At the HSE06 hybrid DFT level, a sheet of SnZn3S2Se2 shows a calculated smallest direct gap of 1.994 eV.